compound  case  method  remark  quadrupole coupling eQVzz/h of ⁴⁷Ti [MHz]
rutile (titania)  Mo_Ti, charge +1, spin 1/2, about Cs symmetry, nucleus: Ti with 6 O at 1.94 to 2.01 Å, 3.6 Å from the atom with the most spin, mean of 2 alike  PBEsol on HSE06 geometries  not checked against measurements; its structure isn't quite that of the measured centre  -16.1